{"compound": "SnGeSe₃", "space_group": "R-3, No. 148", "method": "AM05", "volume [Å3/atom]": 24.6}
{"compound": "NiCuAg₃", "space_group": "Cm, No. 8", "method": "DFT (r2SCAN)", "volume [Å3/atom]": 14.7}